Calculated properties

Task: estimate the LAK on r2SCAN geometries result for an O atom (bonded to 2 In and 2 Ga; to 2 In and 1 Ga without the defect; 3.97 Å from the defect) at an O vacancy holding one H (charge -1; as H on metal; the missing O was bonded to 1 In and 2 Ga; nearest metals Ga at 1.7 Å, In at 2.0 Å, Ga at 3.0 Å, Ga at 3.5 Å and Ga at 3.5 Å) in In-Ga-O in the amorphous phase (In:Ga at. ratio 1:1) (remark: such values missed their lab check; a learned potential made the glass; it may ionize in a larger cell; metals trap two of the electrons, and in HSE06 such forms are almost never as stable as charge +1; includes a lasting rearrangement of the glass).
Answer: quadrupole coupling C_Q of ¹⁷O 2.03 MHz

Q: What does HSE06 on r2SCAN geometries give for an O atom (bonded to 3 In and 1 Zn; to 4 In and 1 Zn without the defect; 4.00 Å from the defect) at an O vacancy holding two H (charge +2; as one H on metal and a hydroxyl; the missing O was bonded to 2 In and 2 Zn; nearest metals Zn at 2.2 Å, In at 2.2 Å, Zn at 2.3 Å, In at 2.6 Å and In at 2.9 Å) in amorphous In-Zn oxide (In:Zn = 2:1) (remark: such values missed their lab check; a learned potential made the glass; includes a lasting rearrangement of the glass)?
A: The quadrupole coupling C_Q of ¹⁷O is -1.70 MHz.

Q: What does r2SCAN give for an O atom (bonded to 3 Ga; 2.35 Å from the defect) at an O vacancy (charge 0; the missing O was bonded to 2 Ga; nearest metals Ga at 1.6 Å, Ga at 1.7 Å, Ga at 2.6 Å, In at 3.3 Å and In at 3.5 Å) in amorphous In-Ga oxide (In:Ga = 1:2) (remark: such values missed their lab check; a learned potential made the glass)?
A: The quadrupole coupling C_Q of ¹⁷O is 4.21 MHz and the field-gradient asymmetry η is 0.57.

Q: What does HSE06 on r2SCAN geometries give for an O atom (bonded to 1 In and 3 Zn at 2.00 to 2.24 Å) in amorphous In-Zn oxide (In:Zn = 1:5) (defect-free, quenched sample 5) (remark: such values missed their lab check; a learned potential made the glass)?
A: The quadrupole coupling C_Q of ¹⁷O is -4.13 MHz.

Task: estimate the r2SCAN result for an O atom (bonded to 3 In and 1 Zn; 2.84 Å from the defect) at interstitial H (charge -1; as H on metal; nearest metals Zn at 1.6 Å, Zn at 1.6 Å, In at 2.9 Å, In at 2.9 Å and In at 3.2 Å) in In-Zn-O in the amorphous phase (In:Zn at. ratio 1:1) (remark: such values missed their lab check; a learned potential made the glass; usually not the lowest form at this charge; includes a lasting rearrangement of the glass).
Answer: quadrupole coupling C_Q of ¹⁷O -3.36 MHz and field-gradient asymmetry η 0.88

Q: What does HSE06 on r2SCAN geometries give for an O atom (bonded to 3 Ga; 2.71 Å from the defect) at an O vacancy with one H 4.0 Å away (charge +1; as H on metal; the missing O was bonded to 3 Ga; the metals nearest to the vacant site are Ga at 1.7 Å, Ga at 2.1 Å, Ga at 2.4 Å, Ga at 3.0 Å and Ga at 3.4 Å) in Ga-Zn-O in the amorphous phase (Ga:Zn at. ratio 5:1) (remark: such values missed their lab check; a learned potential made the glass; includes a lasting rearrangement of the glass)?
A: The quadrupole coupling C_Q of ¹⁷O is 5.67 MHz.

Q: What does r2SCAN give for an O atom (bonded to 3 In and 1 Zn at 2.09 to 2.14 Å) in In-Zn-O in the amorphous phase (In:Zn at. ratio 5:1) (defect-free, quenched sample 3) (remark: such values missed their lab check; a learned potential made the glass)?
A: The quadrupole coupling C_Q of ¹⁷O is 1.74 MHz and the field-gradient asymmetry η is 0.42.

Q: What does LAK on r2SCAN geometries give for an O atom (bonded to 4 Zn; 3.40 Å from the defect) at interstitial H (charge -1; as H on metal; nearest metals Zn at 1.6 Å, Zn at 1.7 Å, Zn at 2.9 Å, Zn at 3.1 Å and Zn at 3.2 Å) in amorphous In-Ga-Zn oxide (In:Ga:Zn = 1:3:6) (remark: such values missed their lab check; a learned potential made the glass; usually not the lowest form at this charge; includes a lasting rearrangement of the glass)?
A: The quadrupole coupling C_Q of ¹⁷O is -2.36 MHz.

Task: estimate the HSE06 on r2SCAN geometries result for an O atom (bonded to 1 In, 1 Ga and 1 Zn; to 2 In, 1 Ga and 1 Zn without the defect; 2.51 Å from the defect) at an O vacancy (charge +2; the missing O was bonded to 1 Ga and 3 Zn; nearest metals Zn at 2.2 Å, Ga at 2.2 Å, Zn at 2.2 Å, Zn at 2.6 Å and Ga at 3.2 Å) in amorphous In-Ga-Zn-O (In:Ga:Zn = 2:1:3) (remark: such values missed their lab check; a learned potential made the glass; includes a lasting rearrangement of the glass).
Answer: quadrupole coupling C_Q of ¹⁷O -3.22 MHz

Q: What does HSE06 on r2SCAN geometries give for an O atom (bonded to 2 Ga and 2 Zn at 1.86 to 2.07 Å) in amorphous Ga-Zn oxide (Ga:Zn = 2:1) (defect-free, quenched sample 3) (remark: such values missed their lab check; a learned potential made the glass)?
A: The quadrupole coupling C_Q of ¹⁷O is -2.64 MHz.

Q: What does LAK on r2SCAN geometries give for an O atom (bonded to 2 In, 1 Ga and 1 Zn; 2.71 Å from the defect) at an O vacancy (charge 0; the missing O was bonded to 1 In, 1 Ga and 1 Zn; nearest metals In at 1.8 Å, Ga at 2.0 Å, Zn at 2.2 Å, In at 3.3 Å and In at 3.5 Å) in amorphous In-Ga-Zn oxide (In:Ga:Zn = 2:3:1) (remark: such values missed their lab check; a learned potential made the glass; includes a lasting rearrangement of the glass)?
A: The quadrupole coupling C_Q of ¹⁷O is -1.83 MHz.

Q: What does r2SCAN give for an O atom (bonded to 3 In; 3.33 Å from the defect) at interstitial H (charge -1; as a hydroxyl; nearest metals In at 2.4 Å, In at 2.7 Å, In at 2.8 Å, Ga at 2.9 Å and In at 3.4 Å) in amorphous In-Ga-Zn-O (In:Ga:Zn = 10:1:1) (remark: such values missed their lab check; a learned potential made the glass; the structure isn't a minimum in HSE06; it may ionize in a larger cell; metals trap two of the electrons, and in HSE06 such forms are almost never as stable as charge +1; includes a lasting rearrangement of the glass)?
A: The quadrupole coupling C_Q of ¹⁷O is 5.36 MHz and the field-gradient asymmetry η is 0.59.

Task: estimate the HSE06 on r2SCAN geometries result for an O atom (bonded to 1 In, 1 Ga and 1 Zn at 1.82 to 2.09 Å) in amorphous In-Ga-Zn-O (In:Ga:Zn = 1:2:1) (defect-free, quenched sample 6) (remark: such values missed their lab check; a learned potential made the glass).
Answer: quadrupole coupling C_Q of ¹⁷O 5.08 MHz

Task: estimate the r2SCAN result for an O atom (bonded to 2 Ga and 1 Zn; 2.65 Å from the defect) at an O vacancy (charge 0; the missing O was bonded to 2 Ga and 1 Zn; nearest metals Ga at 1.5 Å, Ga at 1.6 Å, Zn at 2.7 Å, Ga at 3.0 Å and Ga at 3.5 Å) in amorphous In-Ga-Zn oxide (In:Ga:Zn = 1:4:1) (remark: such values missed their lab check; a learned potential made the glass).
Answer: quadrupole coupling C_Q of ¹⁷O 5.69 MHz and field-gradient asymmetry η 0.54

Q: What does r2SCAN give for an O atom (bonded to 1 Ga and 2 Zn; 3.08 Å from the defect) at interstitial H (charge -1; as a hydroxyl; nearest metals Zn at 2.4 Å, Zn at 2.5 Å, Ga at 2.6 Å, Zn at 2.7 Å and Ga at 2.9 Å) in Ga-Zn-O in the amorphous phase (Ga:Zn at. ratio 1:1) (remark: such values missed their lab check; a learned potential made the glass; metals trap two of the electrons)?
A: The quadrupole coupling C_Q of ¹⁷O is 4.01 MHz and the field-gradient asymmetry η is 0.66.

Task: estimate the HSE06 on r2SCAN geometries result for an O atom (bonded to 1 In and 2 Ga; 2.92 Å from the defect) at an O vacancy holding one H (charge -1; as H on metal; the missing O was bonded to 1 Ga and 3 Zn; nearest metals Zn at 1.6 Å, Zn at 1.8 Å, Ga at 1.9 Å, Zn at 2.0 Å and In at 3.4 Å) in amorphous form of InGaZnO4 (remark: such values missed their lab check; a learned potential made the glass; metals trap two of the electrons, and in HSE06 such forms are almost never as stable as charge +1).
Answer: quadrupole coupling C_Q of ¹⁷O 5.63 MHz

Q: What does r2SCAN give for an O atom (bonded to 3 In at 2.07 to 2.19 Å) in amorphous In-Ga-Zn-O (In:Ga:Zn = 5:1:3) (defect-free, quenched sample 6) (remark: such values missed their lab check; a learned potential made the glass)?
A: The quadrupole coupling C_Q of ¹⁷O is 3.60 MHz and the field-gradient asymmetry η is 0.15.

Q: What does r2SCAN give for an O atom (bonded to 1 In and 2 Ga at 1.84 to 2.10 Å) in In-Ga-O in the amorphous phase (In:Ga at. ratio 1:5) (defect-free, quenched sample 6) (remark: such values missed their lab check; a learned potential made the glass)?
A: The quadrupole coupling C_Q of ¹⁷O is 5.14 MHz and the field-gradient asymmetry η is 0.49.

Q: What does LAK on r2SCAN geometries give for an O atom (bonded to 1 In and 3 Zn; 2.92 Å from the defect) at an O vacancy with one H 4.3 Å away (charge -1; as H on metal; the missing O was bonded to 2 In and 2 Zn; the metals nearest to the vacant site are In at 1.7 Å, Zn at 1.9 Å, Zn at 2.0 Å, Zn at 2.6 Å and Zn at 3.3 Å) in amorphous In-Ga-Zn-O (In:Ga:Zn = 1:1:2) (remark: such values missed their lab check; a learned potential made the glass; it may ionize in a larger cell; metals trap two of the electrons, and in HSE06 such forms are almost never as stable as charge +1; includes a lasting rearrangement of the glass)?
A: The quadrupole coupling C_Q of ¹⁷O is 1.19 MHz.

Q: What does r2SCAN give for an O atom (bonded to 4 In at 2.07 to 2.38 Å) in amorphous form of In2O3 (defect-free, quenched sample 6) (remark: such values missed their lab check; a learned potential made the glass)?
A: The quadrupole coupling C_Q of ¹⁷O is 2.82 MHz and the field-gradient asymmetry η is 0.64.

Q: What does r2SCAN give for an O atom (bonded to 2 In and 2 Zn at 1.91 to 2.34 Å) in amorphous In-Ga-Zn oxide (In:Ga:Zn = 3:1:1) (defect-free, quenched sample 6) (remark: such values missed their lab check; a learned potential made the glass)?
A: The quadrupole coupling C_Q of ¹⁷O is 3.49 MHz and the field-gradient asymmetry η is 0.20.

Q: What does LAK on r2SCAN geometries give for an O atom (bonded to 4 Zn; 3.11 Å from the defect) at an O vacancy holding one H (charge +1; as H on metal; the missing O was bonded to 1 Ga and 2 Zn; nearest metals Zn at 1.7 Å, Zn at 1.9 Å, Ga at 2.4 Å, Zn at 2.8 Å and Zn at 2.8 Å) in Ga-Zn-O in the amorphous phase (Ga:Zn at. ratio 1:5) (remark: such values missed their lab check; a learned potential made the glass; the sign means little, as η is near 1)?
A: The quadrupole coupling C_Q of ¹⁷O is -2.16 MHz.

Q: What does LAK on r2SCAN geometries give for an O atom (bonded to 1 In, 1 Ga and 1 Zn; 3.35 Å from the defect) at interstitial H (charge -1; as H on metal; nearest metals Ga at 1.8 Å, In at 1.9 Å, Ga at 3.1 Å, Ga at 3.3 Å and Ga at 3.3 Å) in amorphous In-Ga-Zn-O (In:Ga:Zn = 1:3:2) (remark: such values missed their lab check; a learned potential made the glass; usually not the lowest form at this charge; includes a lasting rearrangement of the glass)?
A: The quadrupole coupling C_Q of ¹⁷O is 4.63 MHz.

Q: What does LAK on r2SCAN geometries give for an O atom (bonded to 2 In and 2 Zn; 2.96 Å from the defect) at an O vacancy holding one H (charge +1; as H on metal; the missing O was bonded to 1 In and 3 Zn; nearest metals Zn at 1.7 Å, Zn at 2.0 Å, Zn at 2.3 Å, In at 2.8 Å and In at 3.1 Å) in In-Zn-O in the amorphous phase (In:Zn at. ratio 1:2) (remark: such values missed their lab check; a learned potential made the glass; includes a lasting rearrangement of the glass)?
A: The quadrupole coupling C_Q of ¹⁷O is -3.20 MHz.